Simulation summary

With DD-PBE0 on HSE06 geometries, we obtain for Ge on Si's site next to Se on Si's site in diamond cubic Si (Fd-3m) (charge +1, spin 1/2, about C3v symmetry, nucleus: Si with 4 Si at 2.35 to 2.36 Å, 7.93 Å from the atom with the most spin, mean of 3 alike) (remark: probably depends on the cell's size; the isotropic part lacks core polarization) an isotropic ²⁹Si hyperfine coupling a of -9.50 MHz and an axial ²⁹Si hyperfine coupling b (A∥ = a + 2b) of -0.53 MHz. Calculations on B on Si's site next to Mg on Si's site in β-Si3N4 (P63/m) (charge 0, spin 1/2, about C1 symmetry, nucleus: Si with 4 N at 1.70 to 1.92 Å, 2.72 Å from the atom with the most spin) with HSE06 hybrid DFT (remark: the isotropic part lacks core polarization) yield an isotropic ²⁹Si hyperfine coupling a of -42.6 MHz and an axial ²⁹Si hyperfine coupling b (A∥ = a + 2b) of -4.32 MHz. With DD-PBE0 on HSE06 geometries, we obtain for the W–Si complex (W_Hf–Si_Hf) in monoclinic HfO2 (P21/c, monoclinic) (charge -1, spin 1/2, about C1 symmetry, nucleus: Si with 3 O at 1.67 to 1.70 Å, part of the defect, 4.2 Å from the atom with the most spin) (remark: may be spin-contaminated; the isotropic part lacks core polarization) an isotropic ²⁹Si hyperfine coupling a of 1739 MHz and an axial ²⁹Si hyperfine coupling b (A∥ = a + 2b) of 58.8 MHz. Calculations on the vacancy–Sn complex (V_Si–Sn_Ge) in zinc-blende Si0.5Ge0.5 (F-43m, cubic) (an ordered alloy, charge +1, spin 1/2, about Cs symmetry, nucleus: Si with 3 Ge at 2.39 to 2.44 Å and 1 Sn at 2.68 Å, 5.86 Å from the atom with the most spin) with PBEsol on HSE06 geometries (remark: sensitive to the k-mesh; the isotropic part lacks core polarization) yield an isotropic ²⁹Si hyperfine coupling a of -37.7 MHz and an axial ²⁹Si hyperfine coupling b (A∥ = a + 2b) of -6.73 MHz.